DFT results

When the reaction Al* + 3 F* + H2O(g) → AlF2(OH)(g) + HF(g) at the added Al atom (originally bonded to 5 F) on α-AlF₃(01-12) with a single AlF₃ ad-unit (1.92 nm² cell) is calculated with r2SCAN+rVV10 (remark: this method missed its lab check on which materials etch), the overall reaction energy per removed atom is 3.96 eV. We ran RPBE//r2SCAN+rVV10 on the reaction Ni* + 2 CO(g) → Ni(CO)2(g) at the added Ni atom (originally bonded to 3 Ni) on Ni(111) + adatom (1.30 nm² cell) (remark: not checked against measurements) and found that its overall reaction energy per removed atom is -1.21 eV. When the reaction Hf* + 4 F* + 3 NH3(g) → Hf vacancy + HfF(NH2)3(g) + 3 HF(g) at a top Hf atom (originally bonded to 6 F) on (100) surface of HfF₄ (1.52 nm² cell) is calculated with HSE06-D3(BJ)//r2SCAN+rVV10 (remark: r2SCAN+rVV10 missed its lab check on which materials etch), the overall reaction energy per removed atom is 6.67 eV. When the etch reaction GaF3(s) + NMe3(g) → GaF3(NMe3)(g) of GaF₃ bulk phase [R-3c] is calculated with rev-vdW-DF2//r2SCAN+rVV10 (remark: only r2SCAN+rVV10 has a lab check's verdict), the overall reaction energy per removed atom is 0.42 eV. We ran RPBE//r2SCAN+rVV10 on the reaction Pb* + 2 F* + HCOOH(g) → Pb vacancy + PbF(HCOO)(g) + HF(g) at a top Pb atom (originally bonded to 7 F) on β-PbF₂(111) surface (1.35 nm² cell) (remark: r2SCAN+rVV10 missed its lab check on which materials etch; may include a rearrangement of the surface; the vacancy's form may be peculiar to r2SCAN+rVV10) and found that its overall reaction energy per removed atom is 2.83 eV. We ran r2SCAN+rVV10 on the etch reaction LaCl3(s) + CF3COOH(g) → LaCl2(CF3COO)(g) + HCl(g) of bulk LaCl3 [P63/m] and found that its overall reaction energy per removed atom is 3.24 eV. We ran r2SCAN+rVV10 on the reaction Hf* + 4 F* + Al(CH3)3(g) → Hf vacancy + HfF3(CH3)(g) + AlF(CH3)2(g) at a top Hf atom (originally bonded to 6 F) on (-111) surface of HfF₄ (1.78 nm² cell) (remark: this method missed its lab check on which materials etch) and found that its overall reaction energy per removed atom is 3.07 eV. When the reaction Ni* + 2 Cl* + 2 H(Me2amd)(g) → Ni(Me2amd)2(g) + 2 HCl(g) (Me2amd = N,N'-dimethylacetamidinate) at the added Ni atom (originally bonded to 4 Cl) on (10-14) NiCl₂ with one additional NiCl₂ unit (1.44 nm² cell) is calculated with RPBE//r2SCAN+rVV10 (remark: r2SCAN+rVV10 missed its lab check on which materials etch; its electronic state is in doubt), the overall reaction energy per removed atom is 0.74 eV. We ran HSE06-D3(BJ)//r2SCAN+rVV10 on the etch reaction ScF3(s) + 3 CH3COOH(g) → Sc(CH3COO)3(g) + 3 HF(g) of bulk ScF3 [Pm-3m] (remark: only r2SCAN+rVV10 has a lab check's verdict) and found that its overall reaction energy per removed atom is 3.12 eV. We ran RPBE//r2SCAN+rVV10 on the reaction Al* + 3 F* + 2 CH3SH(g) → Al vacancy + AlF(SCH3)2(g) + 2 HF(g) at a top Al atom (originally bonded to 3 F and 3 O) on surface-fluorinated α-Al₂O₃(0001), 10.2 F nm⁻² (in a rebuilt form of the surface, 1.37 nm² cell) (remark: r2SCAN+rVV10 missed its lab check on which materials etch; the surface has many rebuilt forms, and lower ones may exist) and found that its overall reaction energy per removed atom is 4.22 eV. When the etch reaction CuBr(s) + 2 CO(g) → CuBr(CO)2(g) of CuBr bulk phase [F-43m] is calculated with RPBE//r2SCAN+rVV10 (remark: only r2SCAN+rVV10 has a lab check's verdict), the overall reaction energy per removed atom is -0.79 eV. We ran r2SCAN+rVV10 on the etch reaction CoCl2(s) + Hdmae(g) → CoCl(dmae)(g) + HCl(g) (dmae = 2-dimethylaminoethoxide) of bulk CoCl2 [R-3m] (remark: its electronic state is in doubt) and found that its overall reaction energy per removed atom is 2.17 eV. We ran ωB97M-V//r2SCAN+rVV10 on the reaction Zr* + 4 F* + PEt3(g) → Zr vacancy + ZrF4(PEt3)(g) at a top Zr atom (originally bonded to 6 F; already out on the surface, 6.4 Å from its lattice site) on fluorinated monoclinic ZrO2(-111), with 18.0 F per nm² (in a rebuilt form of the surface, 1.33 nm² cell) (remark: not checked against measurements; the surface has many rebuilt forms, and lower ones may exist; the surface is metastable, as it has a lower form) and found that its overall reaction energy per removed atom is 1.60 eV. We ran r2SCAN+rVV10 on the etch reaction 1/2 Sc2O3(s) + 3 H(Me2amd)(g) → Sc(Me2amd)3(g) + 1.5 H2O(g) (Me2amd = N,N'-dimethylacetamidinate) of Sc₂O₃ bulk phase [Ia-3] and found that its overall reaction energy per removed atom is 2.23 eV. When the etch reaction InF3(s) + 2 N2H4(g) → InF3(N2H4)2(g) of InF₃ bulk phase [R-3c] is calculated with RPBE//r2SCAN+rVV10 (remark: only r2SCAN+rVV10 has a lab check's verdict), the overall reaction energy per removed atom is -0.06 eV. When the reaction Co* + 2 HCl(g) + 2 CO(g) → Co vacancy holding 2 H + CoCl2(CO)2(g) at a top Co atom (originally bonded to 5 O) on bare CoO(100) (1.42 nm² cell) is calculated with rev-vdW-DF2//r2SCAN+rVV10 (remark: not checked against measurements; a structure isn't fully relaxed; another spin state is close in energy; its electronic state is in doubt), the overall reaction energy per removed atom is -2.88 eV. We ran HSE06-D3(BJ)//r2SCAN+rVV10 on the reaction Sn* + 4 F* + 4 Ga(NMe2)3(g) → Sn vacancy + Sn(NMe2)4(g) + 4 GaF(NMe2)2(g) at a top Sn atom (originally bonded to 5 O and 1 F) on fluorinated rutile SnO₂(110) surface with F coverage of 9.3 nm⁻² (1.29 nm² cell) (remark: r2SCAN+rVV10 missed its lab check on which materials etch; sensitive to the slab's thickness) and found that its overall reaction energy per removed atom is 5.03 eV. When the etch reaction SrF2(s) + 2 CH3COOH(g) → Sr(CH3COO)2(g) + 2 HF(g) of bulk SrF2 [Fm-3m] is calculated with r2SCAN+rVV10, the overall reaction energy per removed atom is 3.89 eV. We ran rev-vdW-DF2//r2SCAN+rVV10 on the reaction Mg* + 2 Cl* + 2 PF3(g) → Mg vacancy + MgCl2(PF3)2(g) at a top Mg atom (originally bonded to 5 Cl) on (10-14) surface of MgCl₂ (1.56 nm² cell) (remark: not checked against measurements) and found that its overall reaction energy per removed atom is 2.61 eV. When the reaction Zn* + 2 Cl* + SMe2(g) → Zn vacancy + ZnCl2(SMe2)(g) at a top Zn atom (originally bonded to 4 Cl) on δ-ZnCl2(100) (1.82 nm² cell) is calculated with HSE06-D3(BJ)//r2SCAN+rVV10 (remark: not checked against measurements), the overall reaction energy per removed atom is 1.79 eV.